Simulation summary

1. delafossite YCuO2 (space group R-3m), -2.4% biaxial strain in the (10-10) plane: DFT-HSE06 unit cell dimension a 3.553 angstrom, length of lattice vector c 16.71 angstrom, ρ 5.146 g cm⁻³, mean nearest-neighbour distance 1.908 angstrom, distance from oxygen to the closest atom in its first coordination shell 1.796 angstrom, first-shell O bond distance (max.) 1.796 angstrom [lab value: unstrained YCuO2 (delafossite, R-3m): a = 3.533, c = 17.136 Å]
2. Ti3Nb4N7 (space group R-3m, no. 166), at p = 1.5 GPa: DFT-r2SCAN unit cell dimension a 3.042 angstrom, length of lattice vector c 53.33 angstrom, ρ 7.149 g cm⁻³, mean nearest-neighbour distance 2.158 angstrom, distance from titanium to the closest atom in its first coordination shell 2.116 angstrom, first-shell Ti bond distance (max.) 2.135 angstrom
3. Cu4ZnHgGe2S2Se6 (space group Cm, no. 8), (001) biaxial strain, ε = -1.5%: DFT-r2SCAN unit cell dimension a 10.85 angstrom, cell parameter along the b axis 7.825 angstrom, length of lattice vector c 8.020 angstrom, ρ 5.870 g cm⁻³, mean nearest-neighbour distance 2.332 angstrom, distance from zinc to the closest atom in its first coordination shell 2.399 angstrom
4. Zr4RuAlC2 (space group P-6m2, no. 187), at p = 12 GPa: DFT-r2SCAN unit cell dimension a 3.203 angstrom, length of lattice vector c 13.84 angstrom, ρ 6.980 g cm⁻³, mean nearest-neighbour distance 2.404 angstrom, distance from ruthenium to the closest atom in its first coordination shell 2.740 angstrom, first-shell Ru bond distance (max.) 2.740 angstrom
5. HgZn5S5Se (space group P3m1, no. 156): DFT-HSE06 unit cell dimension a 3.915 angstrom, length of lattice vector c 19.37 angstrom, ρ 4.951 g cm⁻³, mean nearest-neighbour distance 2.375 angstrom, distance from selenium to the closest atom in its first coordination shell 2.434 angstrom, first-shell Se bond distance (max.) 2.467 angstrom
6. Bi2RuTiO6 (space group R-3m, no. 166), at p = 6 GPa: DFT-r2SCAN unit cell dimension a 5.390 angstrom, length of lattice vector c 14.62 angstrom, ρ 8.976 g cm⁻³, mean nearest-neighbour distance 2.036 angstrom, distance from ruthenium to the closest atom in its first coordination shell 2.033 angstrom, first-shell Ru bond distance (max.) 2.033 angstrom
7. SrCaAg2AsP (space group P-3m1, no. 164): DFT-HSE06 unit cell dimension a 4.447 angstrom, length of lattice vector c 16.11 angstrom, ρ 5.410 g cm⁻³, mean nearest-neighbour distance 2.790 angstrom, distance from strontium to the closest atom in its first coordination shell 3.292 angstrom, first-shell Sr bond distance (max.) 3.378 angstrom
8. Cd2ZnS2Se (space group Imm2, no. 44): DFT-r2SCAN unit cell dimension a 4.098 angstrom, cell parameter along the b axis 12.24 angstrom, length of lattice vector c 5.843 angstrom, ρ 4.909 g cm⁻³, mean nearest-neighbour distance 2.426 angstrom